At the r2SCAN level, ZrCoSn (P-62m) shows a ratio of the second-largest to the largest principal plasma energy of 0.30, a fraction of incident solar radiation absorbed by a flat surface of 46 %, a visible light transmittance of a film 200 nm thick of 0.00 %, a Q_LSP (−ε′/ε″) at 555 nm of 0.00, a power reflection coefficient at 555 nm of 54 % and a ΔR between polarizations at 555 nm of 4 points. According to r2SCAN, ErCu4Ge2 (P42/mnm) has a ratio of the second-largest to the largest principal plasma energy of 0.66, a fraction of incident solar radiation absorbed by a flat surface of 40 %, a visible light transmittance of a film 10 nm thick of 29 %, a Q_LSP (−ε′/ε″) at 633 nm of 0.14, a power reflection coefficient at 633 nm of 51 % and a ΔR between polarizations at 633 nm of 5 points. According to r2SCAN, Mn8Co (I4/mmm) has a ratio of the second-largest to the largest principal plasma energy of 0.81, a fraction of incident solar radiation absorbed by a flat surface of 47 %, a visible light transmittance of a film 10 nm thick of 33 %, a Q_LSP (−ε′/ε″) at 250 nm of 0.348, a power reflection coefficient at 250 nm of 51 % and a ΔR between polarizations at 250 nm of 1 points. According to r2SCAN, Hf2AuSb3 (P-4m2) has a ratio of the second-largest to the largest principal plasma energy of 1, a fraction of incident solar radiation absorbed by a flat surface of 46 %, a visible light transmittance of a film 200 nm thick of 0.00 %, a Q_LSP (−ε′/ε″) at 555 nm of 0.00, a power reflection coefficient at 555 nm of 44 % and a ΔR between polarizations at 555 nm of 2 points. According to r2SCAN+rVV10, Ag3SbSe4 (I-42m) (remark: only rough, in a semimetal) has a ratio of the second-largest to the largest principal plasma energy of 1. According to r2SCAN, Fe4Al3 (I4/mmm) has a ratio of the second-largest to the largest principal plasma energy of 1, a fraction of incident solar radiation absorbed by a flat surface of 40 %, a visible light transmittance of a film 10 nm thick of 25 %, a Q_LSP (−ε′/ε″) at 250 nm of 0.21, a power reflection coefficient at 250 nm of 44 % and a ΔR between polarizations at 250 nm of 3 points. According to r2SCAN, NbIr2 (I41/amd) has a ratio of the second-largest to the largest principal plasma energy of 1, a fraction of incident solar radiation absorbed by a flat surface of 39 %, a visible light transmittance of a film 10 nm thick of 10 %, a Q_LSP (−ε′/ε″) at 633 nm of 0.00, a power reflection coefficient at 633 nm of 62 % and a ΔR between polarizations at 633 nm of 4 points. According to r2SCAN, Heusler Rh2MnGe has a ratio of the second-largest to the largest principal plasma energy of 1, a fraction of incident solar radiation absorbed by a flat surface of 50 %, a visible light transmittance of a film 10 nm thick of 28 %, a Q_LSP (−ε′/ε″) at 633 nm of 0.00, a power reflection coefficient at 633 nm of 46 % and a ΔR between polarizations at 633 nm of 0 points. According to r2SCAN, Ca2Ni2Cu (Immm) has a ratio of the second-largest to the largest principal plasma energy of 0.91, a fraction of incident solar radiation absorbed by a flat surface of 44 %, a visible light transmittance of a film 10 nm thick of 31 %, a Q_LSP (−ε′/ε″) at 633 nm of 0.10, a power reflection coefficient at 633 nm of 51 % and a ΔR between polarizations at 633 nm of 19 points. At the r2SCAN level, Sc4Bi3Se (Cmmm) shows a ratio of the second-largest to the largest principal plasma energy of 0.97, a fraction of incident solar radiation absorbed by a flat surface of 57 %, a visible light transmittance of a film 10 nm thick of 31 %, a Q_LSP (−ε′/ε″) at 633 nm of 0.00, a power reflection coefficient at 633 nm of 41 % and a ΔR between polarizations at 633 nm of 1 points. At the r2SCAN level, HoRuSi (Pnma) shows a ratio of the second-largest to the largest principal plasma energy of 0.81, a fraction of incident solar radiation absorbed by a flat surface of 49 %, a visible light transmittance of a film 200 nm thick of 0.00 %, a Q_LSP (−ε′/ε″) at 555 nm of 0.00, a power reflection coefficient at 555 nm of 46 % and a ΔR between polarizations at 555 nm of 11 points. At the r2SCAN level, Zr2CN (R-3m) shows a ratio of the second-largest to the largest principal plasma energy of 0.97, a fraction of incident solar radiation absorbed by a flat surface of 44 %, a visible light transmittance of a film 10 nm thick of 67 %, a Q_LSP (−ε′/ε″) at 800 nm of 1.508, a power reflection coefficient at 800 nm of 69 % and a ΔR between polarizations at 800 nm of 10 points. At the r2SCAN+rVV10 level, BiNiO3 (P21/c) (remark: only rough, in a semimetal) shows a ratio of the second-largest to the largest principal plasma energy of 0.96. According to r2SCAN, 1T-TiSe2 (P-3m1) has a ratio of the second-largest to the largest principal plasma energy of 1, a fraction of incident solar radiation absorbed by a flat surface of 57 %, a visible light transmittance of a film 10 nm thick of 55 %, a Q_LSP (−ε′/ε″) at 633 nm of 0.20, a power reflection coefficient at 633 nm of 49 % and a ΔR between polarizations at 633 nm of 30 points. At the r2SCAN level, Sc3Ni2Ga9 (Immm) shows a ratio of the second-largest to the largest principal plasma energy of 1, a fraction of incident solar radiation absorbed by a flat surface of 43 %, a visible light transmittance of a film 10 nm thick of 17 %, a Q_LSP (−ε′/ε″) at 800 nm of 0.00, a power reflection coefficient at 800 nm of 56 % and a ΔR between polarizations at 800 nm of 9 points. At the r2SCAN level, Ca4Au5Ge3 (P-6m2) shows a ratio of the second-largest to the largest principal plasma energy of 0.47, a fraction of incident solar radiation absorbed by a flat surface of 39 %, a visible light transmittance of a film 10 nm thick of 30 %, a Q_LSP (−ε′/ε″) at 633 nm of 0.00, a power reflection coefficient at 633 nm of 47 % and a ΔR between polarizations at 633 nm of 24 points.